Computed values

When a free-standing (101) film of 6 cation layers cut from tetragonal (P42/nmc) Hf0.5Zr0.5O2 (indexed on a 3.6 × 3.6 × 5.2 Å cell, Hf and Zr in alternate planes, bare, doped with 1 La for Hf and 1 F for O per 45 Å² cell, dopants in the middle layers) is calculated with one-shot HSE06 on r2SCAN+rVV10 orbitals and geometries (remark: not checked against measurements; the doped film is only metastable), the ΔE_sol for host + hexagonal La2O3 + HF → La-doped host + monoclinic HfO2 + H2O is -0.866 eV per La.
We ran LDA on r2SCAN+rVV10 geometries on a substrate-free HfO2 film 6 cation layers thick, cut parallel to the (-111) plane of the monoclinic P21/c crystal (2×1 cell, bare, doped with 2 La for Hf and 1 O vacancy per 87 Å² cell, dopants in the second cation layer) (remark: not checked against measurements) and found that its La dopant formation energy with hexagonal La2O3 as source and monoclinic HfO2 as sink is 0.804 eV per La and its Δ(E_vac,near − E_vac,far) on doping (faces near to and far from the dopants) is -0.16 eV.